| Compound | Case | Functional | Result |
|---|---|---|---|
| protonolysis intermediate (MoO(NH2)2Cl2 + NH3 → MoO(NH2)3Cl + HCl, gas phase) | singlet, whose only reacting bonds are the old H-N and the new Mo-N | ωB97X-D3(BJ) | H–Cl separation for the bond created by the reaction 2.11 angstrom; MBO of the H–Cl bond that forms in the reaction 0.19 |
| transition state for conversion of Ti(CH3O)Cl3 and CH3OH into Ti(CH3O)2Cl2 and HCl by homogeneous vapor-phase protonolysis | singlet path | ωB97X-D3(BJ) | length of the developing hydrogen–chlorine bond 1.47 angstrom; BO_Mayer(H–Cl) of the forming bond 0.61 |
| the reactant complex of the gas-phase protolysis Al(NH2)2Cl + NH3 → Al(NH2)3 + HCl | singlet | ωB97X-D3(BJ) | H–Cl separation for the bond created by the reaction 3.14 angstrom; MBO of the H–Cl bond that forms in the reaction 0.00 |
| transition state for conversion of MoHCl4 and H2 into MoH2Cl3 and HCl by homogeneous vapor-phase protonolysis | doublet path | ωB97X-D3(BJ) | length of the developing hydrogen–chlorine bond 1.63 angstrom; BO_Mayer(H–Cl) of the forming bond 0.37 |
| the reactant complex of the gas-phase protolysis YCl3 + CH3OH → Y(CH3O)Cl2 + HCl | singlet | ωB97X-D3(BJ) | H–Cl separation for the bond created by the reaction 3.23 angstrom; MBO of the H–Cl bond that forms in the reaction 0.00 |